## Si dangling bond (backed by two O and one Si) with added H near the interface of SiO2 on Si(111), 1.4 Å into the amorphous SiO2 from interface 1
HISS results
remark: one site in one model; shallow levels aren't counted; a lower structure may be missing
stable charge across the gap of Si: 0.00 e

## cubic BAs [F-43m], C_i, charge +1, 1 unpaired electron, no free-carrier scattering, 1e20 defects/cm³
r²SCAN + T-matrix and Boltzmann transport results
remark: this method missed its lab check on dopants that give free carriers; leaves out scattering by the defect's spin or reorientation
reduction of the lattice thermal conductivity at 300 K: 89 %
added thermal resistivity at 300 K: 5.6 m K/kW

## polar orthorhombic (Pca21) HfO2 with La on 3.12% of the cation sites, Gd on 3.12% of the cation sites and compensating vacancies on 1.56% of the O sites, stress-free, one quasi-random Hf30LaGdO63 cell, uniform polarization reversal with oxygen crossing the cation planes, through Pbcm
r²SCAN+rVV10 results
remark: 4f levels left out
volume per cation site (at the transition state): 32.93 Å³
computed band gap (at the transition state): 3.94 eV

## amorphous In-Ga-O with In:Ga = 1:1, O atom (bonded to 3 In at 2.03 to 2.14 Å), defect-free, quenched sample 3
r²SCAN with semicore states results
remark: such values missed their lab check; a learned potential made the glass
quadrupole coupling C_Q of ¹⁷O: 4.31 MHz